Crystal  System  Functional  Remark  ε11^S (static, ⊥ c)  Static dielectric constant along c at fixed strain
wz-AlN containing Mg and Hf at overall cation-site fractions of 25% and 25%, with the dopants filling consecutive (0001) cation layers in turn  no applied stress or strain, modeled with an Al₂₄Mg₁₂Hf₁₂N₄₈ cell  PBEsol  -  10.01  11.17
wurtzite ZnO with 8.33% Cd on the cation sublattice  (0001) thin film under +1% biaxial strain, one quasirandom Zn₄₄Cd₄O₄₈ supercell  PBEsol  not checked against measurements; the gap is narrow, which makes responses unsure  10.77  11.63
wurtzite GaN with Mg on 16.7% of the cation sites and Hf on 16.7% of the cation sites  (0001) film at 0% biaxial strain, one quasi-random Ga32Mg8Hf8N48 cell  PBEsol  not checked against measurements  10.80  13.09
wurtzite AlN with 2.08% of the anions replaced by As  no applied stress or strain, modeled with an Al₄₈N₄₇As cell  r2SCAN  -  7.98  9.54